Calculated properties

Within PET-OMat-S (machine-learned potential), Co₅Al [P-62m] (at 2 GPa) is found to have an average volume per atom of 11.0 Å3/atom.
Sn₂TeSe₆ [P-31m] was studied in MACE-MPA-0+D3(BJ) (machine-learned potential), where its average volume per atom equals 26.4 Å3/atom.
Within optB88-vdW, CuAlTe2 [R3m] is found to have an average volume per atom of 28.2 Å3/atom.
PdAuAg₂Ga₆ [P2] was studied in MACE-MPA-0 (machine-learned potential), where its average volume per atom equals 18.5 Å3/atom.